DFT results

gas-phase reaction Ga(CH3)F2 + HF → GaF3 + CH4 / ωB97X-D3(BJ) / bond length r(Ga–C) (reactant 1, reacting bond) 1.93 Å / Mayer bond order of the reacting Ga-C bond in the first reactant 1.11 / Ga partial charge in the first reactant (Hirshfeld scheme) 0.69 e / H–F interatomic distance for the bond undergoing reaction in the second reactant 0.93 Å / Mayer bond order in reactant 2 of the H–F bond involved in the reaction 0.97
gas-phase TS for protolytic formation of Ga(NH2)3 from Ga(C2H5)(NH2)2 and NH3 with release of C2H6, on the singlet potential energy surface / ωB97X-D3(BJ) / length of the Ga-C bond being cleaved 2.24 Å / MBO(Ga–C) for the breaking bond 0.52 / length of the H-N bond being cleaved 1.32 Å / MBO(H–N) for the breaking bond 0.41 / r(Ga–N) for the bond being formed 2.00 Å / forming-bond Ga-N Mayer BO 0.65
bimolecular gas-phase exchange Ga(C2H5)3 + Ga(CH3)3 → Ga(C2H5)2(CH3) + Ga(C2H5)(CH3)2 / ωB97X-D3(BJ) / bond length r(Ga–C) (reactant 1, reacting bond) 1.98 Å / Mayer bond order of the reacting Ga-C bond in the first reactant 1.01 / Ga partial charge in the first reactant (Hirshfeld scheme) 0.50 e / Ga–C interatomic distance for the bond undergoing reaction in the second reactant 1.97 Å / Mayer bond order in reactant 2 of the Ga–C bond involved in the reaction 1.03 / gallium partial charge in reactant 2 (Hirshfeld scheme) 0.52 e